{"formula": "amorphous InGaZnO4", "case": "O atom (neighbours Ga at 1.91 Å (which has 4 O), Ga at 1.96 Å (5 O), Ga at 1.97 Å (3 O), In at 2.47 Å (6 O); 3.25 Å from the defect) at an O vacancy (charge 0; the missing O was bonded to 1 Ga and 3 Zn; nearest metals Ga at 1.5 Å, Zn at 1.5 Å, Zn at 2.6 Å, Zn at 2.7 Å and Ga at 3.6 Å), 1 eV broadening, energy scale calibrated to ZnO's measured peak", "xc": "r²SCAN with a full core hole", "remark": "not checked against measurements; a learned potential made the glass", "absolute height of the 1st of 3 peaks in the oxygen K-edge absorption spectrum [Mb]": 1.08, "σ_abs at O K-edge peak 2 of 3 [Mb]": 0.91, "O K-edge XAS peak height (absolute cross section, 3rd of 3 peaks) [Mb]": 0.88}